DFT results

We ran r²SCAN on tetragonal CuBO$_2$ [I$\bar{4}$2d] and found that its elastic tensor component C$_{11}$ is 337 GPa, its elastic tensor component C$_{12}$ is 171 GPa, its elastic tensor component C$_{13}$ is 174 GPa, its elastic tensor component C$_{33}$ is 318 GPa, its elastic tensor component C$_{44}$ is 75.2 GPa and its elastic tensor component C$_{66}$ is 92.4 GPa.
When trigonal Ti$_6$Bi$_2$N [P$\bar{3}$m1] is calculated with r²SCAN, the elastic tensor component C$_{11}$ is 164 GPa, the elastic tensor component C$_{12}$ is 84.4 GPa, the elastic tensor component C$_{13}$ is 80.3 GPa, the elastic tensor component C$_{33}$ is 211 GPa, the elastic tensor component C$_{44}$ is 33.6 GPa and the elastic tensor component C$_{14}$ is -10.5 GPa.
We ran r2SCAN+U on rhombohedral Ba$_4$Mn$_3$ScO$_{12}$ [R$\bar{3}$m] and found that its elastic tensor component C$_{11}$ is 225 GPa, its elastic tensor component C$_{12}$ is 77.7 GPa, its elastic tensor component C$_{13}$ is 66.4 GPa, its elastic tensor component C$_{33}$ is 259 GPa, its elastic tensor component C$_{44}$ is 43.9 GPa and its elastic tensor component C$_{14}$ is -2.4 GPa.
We ran r²SCAN on orthorhombic MgPdAl [Imma] and found that its elastic tensor component C$_{44}$ is 64.1 GPa, its elastic tensor component C$_{55}$ is 68.3 GPa and its elastic tensor component C$_{66}$ is 44.5 GPa.